- CuTi$_{4}$Si$_{4}$ [C2/m, no. 12], neutral vacant Si site (VSi) (9-fold site), simulation box of 27 atoms: HSE06 DOS within ~0.4 eV of E$_{F}$ 0.444 states/eV per atom
- ReNbS$_{2}$Te$_{2}$ [Imm2, no. 44], neutral Te antisite on the S site (TeS) (next to 1 Nb and 2 Re), simulation box of 36 atoms: r²SCAN+SOC DOS within ~0.4 eV of E$_{F}$ 0.486 states/eV per atom
- PbO2 [Pnma]: HSEsol DOS within ~0.4 eV of E$_{F}$ 0.070 states/eV per atom
- PtCaGe [Imm2, no. 44], Pt-site Zn (ZnPt), 1 out of 8: r2SCAN DOS within ~0.4 eV of E$_{F}$ 0.285 states/eV per atom
- Rh2RuYC [Cmmm, No. 65], substitutional Co on the Rh site, 1 of 12 replaced: PBEsol DOS within ~0.4 eV of E$_{F}$ 0.540 states/eV per atom, spin polarization around the Fermi energy -4.81 %, total magnetization of the cell 0.910 Bohr magnetons, maximum local spin moment 0.590 Bohr magnetons
- WRu3Si2 [P4/mmm]: EV93 DOS within ~0.4 eV of E$_{F}$ 0.408 states/eV per atom
- Pt9AuCu2 [P4/mmm], In substituting for Au, 1 in 4: PBEsol DOS within ~0.4 eV of E$_{F}$ 0.861 states/eV per atom
- CaZnSn [F-43m], Ga substituting for Sn, 1 in 8: r²SCAN+SOC DOS within ~0.4 eV of E$_{F}$ 0.165 states/eV per atom
- fcc Zr, substitutional W (WZr), 1 out of 27: r²SCAN+SOC DOS within ~0.4 eV of E$_{F}$ 1.406 states/eV per atom
- GaIn [Cmmm, no. 65]: r2SCAN DOS within ~0.4 eV of E$_{F}$ 0.400 states/eV per atom, ΔE$_{mix}$ vs. I4/mmm In and I4/mmm Ga 39.39 meV atom⁻¹
- Mg$_{3}$Si$_{2}$ [P4/mbm, no. 127]: AM05 DOS within ~0.4 eV of E$_{F}$ 0.292 states/eV per atom
- CuCo [P3m1, no. 156]: r2SCAN DOS within ~0.4 eV of E$_{F}$ 0.583 states/eV per atom, spin polarization around the Fermi energy -51.95 %, maximum local spin moment 1.843 Bohr magnetons
- Al$_{5}$Ta$_{4}$ [I4/mmm, no. 139], Al-site Pb (PbAl) (next to 8 Al and 4 Ta), 1 out of 15: r²SCAN+rVV10 DOS within ~0.4 eV of E$_{F}$ 0.414 states/eV per atom
- Ti3Pd5 [P4/mmm], Sn substituting for Pd (next to 2 Pd and 8 Ti), 1 in 20: HSE06 DOS within ~0.4 eV of E$_{F}$ 0.438 states/eV per atom
- Ag$_{3}$AsO$_{4}$ [P$\bar{4}$3n, no. 218], As-site Co (CoAs), 1 out of 4: BEEF-vdW DOS within ~0.4 eV of E$_{F}$ 0.396 states/eV per atom, spin polarization around the Fermi energy 15.50 %, total magnetization of the cell 1.012 Bohr magnetons, maximum local spin moment 0.801 Bohr magnetons
- SnAsTe3 [P-1]: HISS DOS within ~0.4 eV of E$_{F}$ 0.309 states/eV per atom
- Hg$_{3}$CdMgO$_{5}$ [Cm, no. 8]: r2SCAN DOS within ~0.4 eV of E$_{F}$ 0.125 states/eV per atom
- YPd3S4 [Pm-3n], P substituting for S, 1 in 16: HSE06 DOS within ~0.4 eV of E$_{F}$ 0.234 states/eV per atom
- Ni$_{3}$RhFe$_{4}$ [Pmma, no. 51]: PBEsol DOS within ~0.4 eV of E$_{F}$ 1.141 states/eV per atom, spin polarization around the Fermi energy -8.75 %, maximum local spin moment 2.588 Bohr magnetons
- TiMo4 [R-3m]: PBEsol DOS within ~0.4 eV of E$_{F}$ 0.590 states/eV per atom
- Ni$_{4}$Mg$_{3}$P$_{4}$ [C2/m, no. 12], neutral interstitial B ($\mathrm{B_{i}}$), simulation box of 33 atoms: AM05 DOS within ~0.4 eV of E$_{F}$ 0.398 states/eV per atom
- CuNi$_{2}$Ru [Cm, no. 8], Cu-site Zn (ZnCu), 1 out of 9: r2SCAN DOS within ~0.4 eV of E$_{F}$ 1.091 states/eV per atom, spin polarization around the Fermi energy -30.07 %, maximum local spin moment 0.796 Bohr magnetons
- Ag3VF8 [C222], neutral F interstitial, 36-atom cell: v2-sregTM DOS within ~0.4 eV of E$_{F}$ 0.412 states/eV per atom
- In$_{4}$AuPd$_{15}$ [P4/mmm, no. 123], neutral vacant Pd site (VPd) (site 1 of 6), simulation box of 40 atoms: r2SCAN DOS within ~0.4 eV of E$_{F}$ 0.734 states/eV per atom
- Ta3Nb2Fe [Cmmm], neutral Ta vacancy (next to 2 Fe, 6 Nb and 6 Ta), 24-atom cell: HSE03 DOS within ~0.4 eV of E$_{F}$ 0.960 states/eV per atom, spin polarization around the Fermi energy 2.85 %, total magnetization of the cell 6.657 Bohr magnetons, maximum local spin moment 3.028 Bohr magnetons
- Pt$_{2}$Si [P31m, no. 157], Pt-site W (WPt) (4-fold site), 1 out of 18: HSE06 DOS within ~0.4 eV of E$_{F}$ 0.269 states/eV per atom
- Sc$_{2}$La$_{5}$Mg [I4mm, no. 107]: HSE06 DOS within ~0.4 eV of E$_{F}$ 0.967 states/eV per atom
- Hf$_{3}$Si$_{2}$ [P4/mbm, no. 127], Si-site Pb (PbSi), 1 out of 12: HSE03 DOS within ~0.4 eV of E$_{F}$ 0.553 states/eV per atom
- rock-salt TiC [Fm$\bar{3}$m, no. 225], Ti-site Cu (CuTi), 1 out of 16: vdW-DF3-opt1 DOS within ~0.4 eV of E$_{F}$ 0.221 states/eV per atom
- SbTe$_{5}$ [P2/m, no. 10]: LDA DOS within ~0.4 eV of E$_{F}$ 0.454 states/eV per atom
- Ti5Si3 [I4/mcm]: PBEsol DOS within ~0.4 eV of E$_{F}$ 1.021 states/eV per atom
- Al$_{3}$RhSc$_{3}$Si$_{2}$ [P$\bar{6}$2m, no. 189], Al-site Sn (SnAl), 1 out of 9: r²SCAN+SOC DOS within ~0.4 eV of E$_{F}$ 0.359 states/eV per atom